First-principles data

B-niobium pentoxide; r²SCAN; ion-clamped dielectric constant 5.65; ionic dielectric constant ε_ion 29.4; optical refractive index 2.38; linear birefringence 0.293; below-gap reflectance 0.166; α_el 12.3 Å³ per formula unit [experimental value: refractive index 2.64 (B, at 632.8 nm)]
HgZnS2 in I-42d; r²SCAN (remark: signs depend on the cell's orientation); piezoelectric polarisation per unit strain, e14 0.39 C m⁻²; piezoelectric polarisation per unit strain, e36 0.46 C m⁻²
Ba2RhO4 in I4_1/acd, at 300 K; r²SCAN; median mean free path of heat-carrying phonons 13 nm; median heat-carrier speed 2.4 km/s; median relaxation time of heat-carrying phonons 5.8 ps
tetragonal KN3 in I4/mcm, holes; r2SCAN + spin-orbit coupling; peak relaxation-time-normalized power factor at room temperature 9.5 ×10¹⁰ W/(m K² s); peak relaxation-time-normalized power factor at 600 K 24 ×10¹⁰ W/(m K² s); peak relaxation-time-normalized power factor at 900 K 31 ×10¹⁰ W/(m K² s)
CaIn2P2 in R-3m, hole carriers; r2SCAN + spin-orbit coupling (remark: The undoped crystal's own electrons and holes change the coefficient by 10 μV/K or more up to 10¹⁸ per cm³ at 900 K, and the second set's often at heavier doping and lower temperature too. Those values hang on the gap, and on giving electrons and holes the same relaxation time. r2SCAN usually makes a gap too narrow. HSE06 gives these bands a gap of 1.13 eV); Seebeck coefficient S at T = 900 K and doping concentration 1e+18 cm⁻³ 447 μV/K; Seebeck coefficient S at T = 900 K and doping concentration 1e+19 cm⁻³ 312 μV/K; Seebeck coefficient S at T = 900 K and doping concentration 1e+20 cm⁻³ 138 μV/K
PdPS in Pbcn; r2SCAN+rVV10; volume 18 Å³ per atom
Nd2BiN in P4/nmm; r2SCAN + spin-orbit coupling (remark: The undoped crystal's own electrons and holes change the coefficient by 10 μV/K or more up to 10²⁰ per cm³ at 300 K, up to 10²¹ at 600 K and up to 10²¹ at 900 K, and the second set's often at heavier doping and lower temperature too. Those values, of which some even have their sign reversed, hang on the overlap, and on giving electrons and holes the same relaxation time. r2SCAN can close a real gap. In the DFT code and without spin-orbit coupling, HSE06 gives these bands no gap); intrinsic carrier conc. (T = 300 K) 1.8e+20 cm^-3; intrinsic carrier conc. (T = 600 K) 2.3e+20 cm^-3; intrinsic carrier conc. (T = 900 K) 2.9e+20 cm^-3
ordered ZnSe0.75S0.25 in R3m; r²SCAN; Fröhlich coupling constant α for electrons 0.423; electron polaron binding energy 14 meV; conduction-band polaron mass 0.16 m₀; Fröhlich coupling constant α for holes 0.890; hole-polaron binding energy E_b 30 meV; polaron mass for holes 0.74 m₀